Compound; Symmetry; System; Theory; Bulk modulus [GPa]
GaAlFe2Co4; Pmmn; (2,2) superlattice; LDA; 232